Calculated properties

| Compound | Symmetry | Case | Theory | Result |
|---|---|---|---|---|
| Al2BiO6Sc | P42/mcm | - | SevenNet-0+D3(BJ) (machine-learned potential) | volume 10 Å³ per atom |
| CoCu2 | - | thin (0001)-oriented layer, ~13 Å slab cut parallel to the {111} planes of the cubic parent structure | PBE | calculated band gap 0.0 eV |
| CoPtSi2 (010) surface | Pmc21 | film 5.9 angstroms in thickness | LDA | density of states within about 0.2 eV of the Fermi level 0.472 states/eV per atom |
| AuCoPb4 | I422 | - | SevenNet-l3i5 (machine-learned potential) | volume 25 Å³ per atom |
| AsBeGeP | R3m | As-site S, 14.3% S substitution | PBEsol | density of states within about 0.4 eV of the Fermi level 0.125 states/eV per atom |
| Co12NbTa2W | I4/mmm | - | PBEsol | density 12.22 g/cm³; mean distance to the nearest neighbour 2.511 Å; lattice constant a 7.152 Å; lattice constant c 7.149 Å; mean distance from Nb to its 12 nearest neighbours 2.533 Å; mean distance from W to its 12 nearest neighbours 2.509 Å |
| Al2GaInO6 | Cm | neutral O vacancy (next to 1 Ga), simulation box of 30 atoms | PBE | largest shift of a host atom 0.253 Å |
| rutile titania (100) surface | - | film 7.0 angstroms in thickness | PBE | mean distance to the nearest neighbour 1.885 Å; distance between the film's outermost nuclei 6.537 Å; shortest distance between two atoms 1.856 Å |